## Bi adatom on free-standing phosphorene
HSE06 results
remark: not checked against measurements
binding energy of the free neutral atom to the sheet (positive if bound): 0.32 eV